Crystal & Symmetry & Theory & Crystal density [g/cm³] & avg. NN distance r$_{NN}$ [Å] & a-axis length [Å] & b lattice parameter [Å] & Unit cell dimension c [Å] & d$_{avg}$ (Al site to first-shell neighbours) [Å] \\
\hline
Ti2Al7 & Fmmm & r²SCAN & 3.305 & 2.596 & 5.036 & 8.990 & 12.63 & 2.821 \\